Computed values

compound  system  method  remark  result
Pt_6 cluster on the clean MgO(100) surface  without surface reaction  PBEsol  the same calculation in r2SCAN+rVV10 missed its lab check; the program warned about an electronic state; the flat form isn't level  energy of the heaped or upright form less the flat-lying form -2.09 eV
gas-phase ligand-exchange reaction ScCl₃ + Al(C₂H₅)₃ → Sc(C₂H₅)Cl₂ + Al(C₂H₅)₂Cl  -  ωB97M-V//ωB97X-D3(BJ)  not checked against measurements  reaction enthalpy at 298 K 19.7 kJ/mol; Gibbs energy of reaction at 100 °C and 1 bar 13.6 kJ/mol; Gibbs energy of reaction at 200 °C and 1 bar 11.8 kJ/mol; Gibbs energy of reaction at 300 °C and 1 bar 9.9 kJ/mol; Gibbs energy of reaction at 400 °C and 1 bar 8.0 kJ/mol